Benchmark for KTbO2 (R-3m)

Density: calculated: DFT-r2SCAN 5.89 g/cm³; r²SCANh 5.91 g/cm³; DFT-HSE06 5.86 g/cm³ | lab: 5.84 g/cm³ (α-NaFeO2 type, X-ray density); 5.79 g/cm³ (α-NaFeO2 type, powder, directly measured, not X-ray density)